First-principles data

The reaction HF(g) → HF(surface, split or whole) on pristine (2×2) adatom–rest-atom Si(111) slab after HF adsorption at 3.9 per nm² (simulation cell with a 1.53 nm² cross-section parallel to the surface) was studied in r2SCAN+rVV10 (remark: this method missed its lab check on metals; a rebuilt layer, which a real surface needn't reach), where its coverage-averaged reaction energy, 0 → this coverage equals -2.88 eV and its coverage-averaged reaction energy, 2.0 nm⁻² → this coverage equals -2.55 eV.

Within r2SCAN+rVV10, the reaction H2S(g) → S(surface) + H2(g) on molybdenum (211) surface, bare before adsorption, with 4.1 × 10¹⁴ S atoms/cm² adsorbed (simulation cell with a 0.97 nm² cross-section parallel to the surface) (remark: this method missed its lab check; r2SCAN+rVV10's magnetism here may be an artefact) is found to have a coverage-averaged reaction energy, 0 → this coverage of -3.01 eV.

The reaction 1/2 F2(g) → F(surface) on F-covered GaAs(110) at a coverage of 17.7 F atoms/nm², starting from the clean surface (simulation cell with a 1.35 nm² cross-section parallel to the surface) was studied in RPBE//r2SCAN+rVV10 (remark: r2SCAN+rVV10 missed its lab check on metals; a rebuilt layer, which a real surface needn't reach), where its coverage-averaged reaction energy, 0 → this coverage equals -2.97 eV and its coverage-averaged reaction energy, 13.3 nm⁻² → this coverage equals -2.79 eV.

Within rev-vdW-DF2//r2SCAN+rVV10, the reaction O(surface) + F2(g) → 2 F(surface) + 1/2 O2(g) on rearranged form of fluorinated α-Al2O3(1-102), with terminal F and bridging F, after replacing 2.5 O per nm² by 2 F each (1.22 nm² cell) (remark: not checked against measurements; a rebuilt layer, which a real surface needn't reach) is found to have a coverage-averaged reaction energy, 0 → this coverage of -4.64 eV.